Simulation summary

| crystal | symmetry | functional | result |
|---|---|---|---|
| Al9Co2Y | P6/mmm, #191 | DFT-r2SCAN | average partial charge on yttrium by Bader partitioning 1.60 e; average partial charge on cobalt by Bader partitioning -5.30 e; average partial charge on aluminum by Bader partitioning 1.00 e |
| Zn2Rb3Cs3O5 | Cm, #8 | r²SCAN shifted to the HSE06 gap | static refractive index n(0) 1.80; ε∞ 3.22; refractive index at 589 nm 1.85; optical birefringence (λ → ∞) 0.062; birefringence at 589 nm 0.086; Vd 17 |
| Pt2Pd2SeS3 | P-4m2, #115 | DFT-r2SCAN | compression modulus 119 GPa |
| Ga2Pt4MgLa | R-3m, #166 | DFT-r2SCAN | ε2^inter(3 eV) 8.4; ε2^inter(5 eV) 6.6 |